2H-AlN, aluminum-site boron neighboring a nitrogen vacancy, charge state 0, Cs symmetry | RPBE at r²SCAN's lattice | average distance between the defect B atom and 3 neighboring N atoms: 1.610 Å